[TASK] Fe5Co7 (P3m1), cobalt-site iridium (site 7 of 7), 14.3% Ir doping: density of electronic states g(E) within roughly 0.4 eV on either side of the Fermi level = 0.988 states/eV per atom, DOS spin polarization near EF = -65.10 %
[r2SCAN] ordered In2SSe1.5Te0.5, 2D sheet (remark: doubtful): ionization potential = 6.09 eV